Simulation summary

| crystal | symmetry | method | remark | result |
|---|---|---|---|---|
| AgAs2NaS4 | C2, monoclinic | r²SCAN, of the electrons alone, at long wavelengths | - | optical index n 3.021; birefringence 1.267 |
| N6Sc3Ta2 | C2/m, monoclinic | PBEsol | - | line resistivity at 8 nm linewidth and 300 K (square cross-section) 67.6 μΩ-cm |
| Pd2As | Fm-3m | PBEsol | - | net magnetic moment μ 0.00 μB per atom |
| Ag2S4SiZn | Pc, monoclinic | r²SCAN | - | volume per atom 20.8 Å3/atom |
| AlCLi | F-43m, cubic | an independent-particle absorption spectrum (r²SCAN, shifted to HSE06's gap) | - | electronic contribution to the relative permittivity at the independent-particle level 6.30; zero-frequency birefringence at the independent-particle level 0.000; static refractive index in the independent-particle approximation 2.51; polarization anisotropy of the absorption onset 0.00 eV; calculated optical absorption edge minus bandgap 2.86 eV |
| P2RaSn2 | P42mc, tetragonal | r²SCAN | - | formation energy -0.53 eV per atom |
| LiLuO2 | I41/amd, tetragonal | a calculation of effective masses (r²SCAN on HSE06's structure, without spin-orbit coupling) | - | mh* along the lightest direction 0.826 m0; effective hole mass mh* along the direction of largest mass 11.497 m0; VB1–VB2 splitting at the VBM 0.00 eV |
| CeCuMgNi3 | R3m, rhombohedral | r²SCAN | - | formation energy -0.27 eV per atom |
| potassium disilicate | Cc, monoclinic | r²SCAN+rVV10 | - | calculated energy band gap 4.94 eV |
| La2Ga2I | P63/mmc | PBEsol | - | λ⟨ω²⟩ 42 meV²; logarithmically averaged phonon energy ħω_log 11.0 meV |
| Be2Br3Cl2Cs | C2, monoclinic | r²SCAN+rVV10 | - | formation energy -1.62 eV per atom |
| Cs2AgGeCl5 | C2/m | r²SCAN | - | electron effective mass 0.57 m0 |
| LuNaO2 | R-3m, rhombohedral | r²SCAN | - | crystallographic density Dx 7.31 g/cc; energy above the convex hull of competing phases -141 meV/atom; energy of cohesion 5.83 eV per atom |
| Ag3ClS | R3, rhombohedral | r²SCAN+rVV10 with independent particles and r²SCAN+rVV10's gap | - | electronic contribution to the relative permittivity at the independent-particle level 6.67; polarization anisotropy of the absorption onset 0.62 eV |
| F6FeK2Mg | Immm, orthorhombic | r²SCAN+U | - | formation energy -3.19 eV per atom |
| Ag2Br6Pt | P-3, trigonal | r²SCAN+rVV10 | - | crystallographic density Dx 6.48 g/cc; energy of cohesion 2.73 eV per atom |
| Ca3Ga8 | Immm, orthorhombic | r²SCAN | - | width of the photon-energy interval showing hyperbolic behaviour 0.12 eV; C* 1; color coordinate L* 80; CIELAB red–green component 1; colour coordinate b* 1; lowest of the three principal plasma energies 1.73 eV |
| F2O3P4Si2 | P21, monoclinic | r²SCAN+rVV10 | - | net magnetic moment μ 0.00 μB per atom |
| AuNa2Sb | Cmcm, orthorhombic | r²SCAN+rVV10 with independent particles and r²SCAN+rVV10's gap, where absorption reaches 1 per μm | by direct transitions alone, 0.38 eV above the indirect gap | absorption onset (α = 1 μm⁻¹) 0.87 eV |
| AgTcZr2 | Fm-3m, cubic | PBE | - | volume per atom 19.0 Å3/atom |
| BaBi2Mn2 | I4/mmm, tetragonal | r²SCAN | - | electron effective mass 0.42 m0 |
| TiCu2Hg | Fm-3m | isotropic Eliashberg theory in r²SCAN | - | r2SCAN superconducting transition temperature from isotropic Eliashberg theory 0.0 K |
| Ac2O2Te | I4/mmm, tetragonal | an optimally tuned hybrid (PBE-based, with a spin-orbit correction) | - | calculated optimally tuned hybrid-functional separation between the lowest direct gap and the fundamental gap 0.07 eV |
| PTa4Te4 | P4/mcc, tetragonal | r²SCAN+rVV10 | - | principal EFG component Vzz at Ta 23.25 10²¹ V/m²; ηQ(Ta) 0.23; highest ¹⁸¹Ta NQR frequency 379.9 MHz; CQ(¹⁸¹Ta) 1782.2 MHz |